With rev-vdW-DF2, we obtain for the band of the O-H stretch of weakly hydrogen-bonded OH bonded to Si (the lower in wavenumber of 2 such; one mode per cell) at the reacting site before the step O-H* + Hf(MeCp)2Me(OMe) → O-Hf(MeCp)2Me* + MeOH on low-cristobalite SiO₂(101) (single-silanol coverage: 4.9 nm⁻²) (computational cell 1.6 nm² in area) (remark: not checked against measurements) a per-cell infrared absorption intensity for light polarized normal to the surface of 15 km/mol.